DFT results

Y3CuO5 [P21/m] by r2SCAN => crystal density 4.96 g/cm3, decomposition energy (negative if stable) 31 meV/atom, E<sub>coh</sub> 6.67 eV per atom
TiY<sub>3</sub>O<sub>6</sub> [#36] by r2SCAN+U => crystal density 5.13 g/cm3, decomposition energy (negative if stable) 63 meV/atom
Cr<sub>2</sub>Y<sub>2</sub>S<sub>5</sub> [#4] by r2SCAN+rVV10 => crystal density 4.14 g/cm3, decomposition energy (negative if stable) 31 meV/atom, E<sub>coh</sub> 5.23 eV per atom
RbTlFeCrVO5(PO4) [C2/m] by r2SCAN+U => crystal density 4.66 g/cm3, decomposition energy (negative if stable) 20 meV/atom
Ti6Cr6Ge3SiSb2 [P-6] by PBEsol => crystal density 6.87 g/cm3, decomposition energy (negative if stable) 123 meV/atom, DOS at the Fermi level 0.79 per eV per atom
WNbZrN<sub>5</sub> [#61] by r2SCAN => crystal density 6.89 g/cm3, E<sub>coh</sub> 6.57 eV per atom
Au<sub>2</sub>SbSe<sub>3</sub> [#12], spin-paired calculation by r2SCAN+rVV10 => crystal density 8.29 g/cm3, E<sub>coh</sub> 3.19 eV per atom
MoAu<sub>2</sub>CO<sub>6</sub> [#2] by r2SCAN+rVV10 => crystal density 6.66 g/cm3, decomposition energy (negative if stable) 75 meV/atom, E<sub>coh</sub> 5.05 eV per atom, DOS at the Fermi level 0.10 per eV per atom
SrMnN2 [I-42d] by r2SCAN => crystal density 5.01 g/cm3, decomposition energy (negative if stable) 134 meV/atom, E<sub>coh</sub> 4.36 eV per atom, DOS at the Fermi level 0.16 per eV per atom
Be<sub>4</sub>W<sub>5</sub>B<sub>2</sub> [#139] by r2SCAN => crystal density 13.09 g/cm3, decomposition energy (negative if stable) 463 meV/atom, E<sub>coh</sub> 6.03 eV per atom, DOS at the Fermi level 0.42 per eV per atom
Ti2CN4 [P-1] by r2SCAN+rVV10 => crystal density 3.14 g/cm3, decomposition energy (negative if stable) 84 meV/atom, E<sub>coh</sub> 6.36 eV per atom, DOS at the Fermi level 0.15 per eV per atom
W<sub>3</sub>TiSi<sub>2</sub> [#99] by r2SCAN => crystal density 12.34 g/cm3, decomposition energy (negative if stable) 160 meV/atom, E<sub>coh</sub> 6.53 eV per atom, DOS at the Fermi level 0.46 per eV per atom
Co10Ni2Pd4N3 [I4/mmm] by r2SCAN => crystal density 9.28 g/cm3, decomposition energy (negative if stable) 41 meV/atom, E<sub>coh</sub> 4.58 eV per atom, DOS at the Fermi level 0.58 per eV per atom
Sn<sub>4</sub>Ni<sub>3</sub>Fe [#164] by r2SCAN => crystal density 8.36 g/cm3, E<sub>coh</sub> 4.03 eV per atom, DOS at the Fermi level 0.479 per eV per atom
TaInF<sub>8</sub> [#5] by r2SCAN+rVV10 => crystal density 5.20 g/cm3, decomposition energy (negative if stable) 48 meV/atom, E<sub>coh</sub> 4.99 eV per atom
Tl<sub>5</sub>Si<sub>2</sub> [#166] by r2SCAN => crystal density 9.19 g/cm3, decomposition energy (negative if stable) 345 meV/atom, E<sub>coh</sub> 2.48 eV per atom, DOS at the Fermi level 0.51 per eV per atom